r2SCAN-D4//ωB97X-D3(BJ) run on gas-phase dissociative ionization e⁻ + VMe2 → VMe⁺ + CH3 + 2 e⁻ (remark: not checked against measurements; a structure keeps a stray imaginary mode) finished: thermochemical threshold energy at 0 K = 9.24 eV
CCSD(T)//ωB97X-D3(BJ) run on gas-phase dissociative electron attachment e⁻ + GaMe2(vinyl) → GaMe2⁻ + C2H3 (remark: not checked against measurements) finished: thermochemical threshold energy at 0 K = 2.63 eV
CCSD(T)//ωB97X-D3(BJ) run on the gas-phase dissociative ionization e⁻ + BMe2(AsH3) → BMe2 + AsH3⁺ + 2 e⁻ (remark: not checked against measurements; the neutral has a lower form) finished: thermochemical threshold energy at 0 K = 10.16 eV
ωB97M-V//ωB97X-D3(BJ) run on gas-phase dissociative electron attachment e⁻ + GeCpMe3 → GeMe3⁻ + Cp (remark: not checked against measurements) finished: thermochemical threshold energy at 0 K = 1.54 eV
CCSD(T)//ωB97X-D3(BJ) run on gas-phase dissociative electron attachment e⁻ + InMe2(NCO) → InMe2 + NCO⁻ (remark: not checked against measurements) finished: thermochemical threshold energy at 0 K = 0.66 eV
CCSD(T)//ωB97X-D3(BJ) run on reaction TeBr4(g) + e⁻ → TeBr3(g) + Br⁻(g) (remark: not checked against measurements) finished: thermochemical threshold energy at 0 K = -1.46 eV
B2GP-PLYP-D3(BJ)//ωB97X-D3(BJ) run on the gas-phase ion-pair formation e⁻ + ZrF(OH) → ZrF⁺ + OH⁻ + e⁻ (remark: not checked against measurements; a ground state's spin is unsure) finished: thermochemical threshold energy at 0 K = 10.50 eV
r2SCAN-D4//ωB97X-D3(BJ) run on gas-phase dissociative electron attachment e⁻ + Ir(EtCp)(C2H4)2 → Ir(EtCp)(C2H4)⁻ + C2H4 (remark: not checked against measurements) finished: thermochemical threshold energy at 0 K = 1.29 eV
PBE0-D3(BJ)//ωB97X-D3(BJ) run on the gas-phase dissociative electron attachment e⁻ + MoCp(allyl)(CO) → Mo(allyl)(CO) + Cp⁻ (remark: not checked against measurements; a ground state's spin is unsure) finished: thermochemical threshold energy at 0 K = 2.69 eV
r2SCAN-D4//ωB97X-D3(BJ) run on dissociative electron capture by GaI yielding Ga⁻ + I in the gas phase (remark: not checked against measurements; an atom's spin-orbit lowering may be too small) finished: thermochemical threshold energy at 0 K = 3.09 eV
r2SCAN-D4//ωB97X-D3(BJ) run on gas-phase ion-pair formation e⁻ + WOF4(NHMe2) → WOF4⁻ + HNMe2⁺ + e⁻ (remark: not checked against measurements) finished: thermochemical threshold energy at 0 K = 7.09 eV
PBE0-D3(BJ)//ωB97X-D3(BJ) run on electron-induced dipolar dissociation of gaseous GeHCl into Cl⁻ and GeH⁺ (remark: not checked against measurements) finished: thermochemical threshold energy at 0 K = 8.36 eV